First-principles data

At the DFT (PBEsol) level, CdCoF4 (Cmmm) (spins alternating (001) planes) shows a density of 5.154 g/cm³ and a mean distance to the nearest neighbour of 2.051 Å.